First-principles data

GGA-PBEsol predicts that the point defect V_Zr⁰ in C49 ZrSi2 (Si-rich case, periodic cell with 54 atoms) has an energy of formation of 1.42 eV.

MACE-MPA-0 (machine-learned potential) predicts that the point defect V_Te⁰ in SnTe2 [#141] (Sn-rich case, periodic cell with 24 atoms) has an energy of formation of 0.03 eV.

GGA-PBE gives the point defect Li_i⁰ in SnO2 [#87] (O-rich case, periodic cell with 36 atoms) (remark: doubtful: it includes the strain energy of another functional's geometry) an energy of formation of -2.48 eV.

SevenNet-0 (machine-learned potential) predicts that the point defect Mg_Zn⁰ in ordered Mg0.5Zn0.5O [#166] (52-atom supercell, elemental reference states) has an energy of formation of -2.84 eV.

SevenNet-l3i5 (machine-learned potential) gives a neutral Hf vacancy in rock-salt HfN [Fm-3m] (32-atom cell, N-rich) an energy of formation of -1.48 eV.

GGA-PBEsol predicts that the point defect W_Ag⁰ (site 1 of 2) in Ag2GeWSe6 [#146] (30-atom supercell, elemental reference states) has an energy of formation of 0.43 eV.

GGA-PBE gives the point defect Pt_i⁰ in PtPdTe4 [#10] (24-atom supercell, elemental reference states) (remark: doubtful: it includes the strain energy of another functional's geometry) an energy of formation of 0.89 eV.

PBE+D3(BJ) predicts that the point defect S_Te⁰ (site 2 of 3) in ordered GaTe0.75S0.25 [#156] (32-atom supercell, elemental reference states) has an energy of formation of -0.74 eV.

PBEsol+D3(BJ) gives a neutral Si interstitial in GeSiN2O [Cm] (30-atom cell, from the pure elements) (remark: doubtful: it includes the strain energy of another functional's geometry) an energy of formation of 2.80 eV.

TPSS gives the point defect V_Te⁰ in vacancy-ordered double perovskite Rb2TeCl6 [#225] (36-atom supercell, elemental reference states) (remark: doubtful: it includes the strain energy of another functional's geometry) an energy of formation of 6.54 eV.

PET-OMat-S (machine-learned potential) gives the point defect V_Na⁰ in B1 NaI (Na-rich case, periodic cell with 32 atoms) an energy of formation of 2.31 eV.

r²SCAN predicts that the point defect Li_i⁰ in CuZnS2 [#156] (biaxially strained by +2% in the (0001) plane, supercell of 36 atoms, pure-element chemical potentials) has an energy of formation of -2.26 eV.

GGA-PBE predicts that a neutral Nb vacancy in NbC [P63/mmc] (36-atom cell, Nb-rich) has an energy of formation of 4.93 eV.

PET-MAD-S 1.6 (machine-learned potential) predicts that the point defect V_W⁰ in Ti3W3Sb2 [#155] (32-atom supercell, elemental reference states) has an energy of formation of 1.49 eV.

r²SCAN predicts that the point defect In_Au⁰ in RbAu4In2 [#140] (28-atom supercell, elemental reference states) has an energy of formation of 0.04 eV.

vdW-DF-cx predicts that a neutral Ge vacancy in GeSiO4 [Cmmm] (24-atom cell, from the pure elements) (remark: doubtful: it includes the strain energy of another functional's geometry) has an energy of formation of 10.11 eV.

rSCAN gives a neutral Li interstitial in SiC [R3m] (under +2% of biaxial strain in the (111) plane, 54-atom cell, C-rich) (remark: doubtful: it includes the strain energy of another functional's geometry) an energy of formation of 1.62 eV.

PBE+D2 gives the point defect V_Sb⁰ (site 2 of 2) in GeSb2Se4 [#160] (28-atom supercell, elemental reference states) (remark: doubtful: it includes the strain energy of another functional's geometry) an energy of formation of 1.05 eV.

GGA-PBEsol gives the point defect Cu_i⁰ in rock-salt RbH [#225] (H-rich case, periodic cell with 32 atoms) an energy of formation of 1.63 eV.

r²SCAN predicts that the point defect V_Pb⁰ in galena (PbS) [#225] (Pb-rich case, periodic cell with 32 atoms) has an energy of formation of 2.73 eV.

GGA-PBEsol gives a neutral N interstitial in Mg4InSb [R-3m] (24-atom cell, from the pure elements) an energy of formation of -0.25 eV.

GGA-PBEsol predicts that the point defect V_Cu⁰ in NbCu2 [#227] (Cu-rich case, periodic cell with 24 atoms) has an energy of formation of 1.45 eV.

PBE+D3(BJ) gives the point defect Se_W⁰ in ordered W0.5Mo0.5Se2 [#164] (36-atom supercell, elemental reference states) an energy of formation of 4.67 eV.

GGA-PBE gives the point defect N_i⁰ in cubic Hf3N4 [#220] (N-rich case, periodic cell with 28 atoms) (remark: doubtful: it includes the strain energy of another functional's geometry) an energy of formation of 4.33 eV.